Calculated properties

Compound	Symmetry	Case	Functional	Remark	Result
CsYIn2Br6	R3, #146	neutral yttrium antisite on the indium site (site 2 of 2), 30 atoms/cell	MGGAC	-	net μ_spin per cell 2.004 μ_B; largest single-site spin moment (m_max) 0.636 μ_B
paramelaconite (Cu4O3)	-	molybdenum atom occupying a copper lattice site (2-fold site), 1-in-16 replacement	PBEsol	doubtful: the cell isn't fully relaxed	near-Fermi-level density of states (DOS, window half-width ≈ 0.4 eV) 0.520 states/eV per atom; spin polarization P close to the Fermi level -3.17 %; net μ_spin per cell 2.325 μ_B; largest single-site spin moment (m_max) 0.850 μ_B
Ga3AlP2Sb2	R3m, #160	cadmium atom occupying a gallium lattice site (site 1 of 3), 1-in-12 replacement	PET-OMAD-S (machine-learned potential)	-	energy of substitution 0.4 eV
Ba2ZnSi3	Fmmm, #69	neutral vacancy on the silicon sublattice (site 1 of 2), 24-atom cell, μi = μi(pure element)	OFR2	doubtful: it includes the strain energy of another functional's geometry	formation enthalpy 2.2 eV
InGa5As6	P-4m2, #115	-	HSE06	-	calculated widest band gap in the vicinity of the Fermi level 1.142 eV; calculated gap between the highest occupied and lowest unoccupied levels 1.142 eV
CsGaBr4	Pnma	(100) surface, 18.2 Å film	PBEsol	-	electron affinity χ 3.3 eV
MgSc2Br6	C2/m, #12	neutral vacancy on the scandium sublattice, 27-atom cell, μi = μi(pure element)	r²SCAN+D3(BJ)	-	formation enthalpy 0.3 eV
RbCdIrCl6	P312, #149	-	LDA	doubtful: it includes the strain energy of another functional's geometry	ΔEf -1.2 eV atom⁻¹